- tetragonal Cd₄SeSTe₂ (P4/mmm, #123): r²SCAN+rVV10 (remark: doubtful) DOS near EF (about ±0.2 eV) 0.170 states/eV per atom
- rhombohedral Mo₂CoPdSi₂ (R-3m, #166): DFT-LDA DOS near EF (about ±0.2 eV) 0.654 states/eV per atom
- Sb2S2Te (I4/mmm), at 8 GPa: PBE+D3(BJ) (remark: doubtful) DOS near EF (about ±0.2 eV) 0.104 states/eV per atom
- trigonal Ga₃PAsSb (P3m1, #156): GGA-PBEsol (remark: doubtful) DOS near EF (about ±0.2 eV) 0.032 states/eV per atom